Simulation summary

[GFN1-xTB (tight binding)] indium phosphide (InP), strained +1.2% in shear between [110] and [001]: lowest q = 0 optical phonon frequency ν_opt (minus sign if imaginary) = 331.8 cm-1